Simulation summary

AlCoO3 [#148] was studied in r2SCAN, where its density ρ equals 5.22 g/cm³ and its cohesive energy equals 5.64 eV atom⁻¹.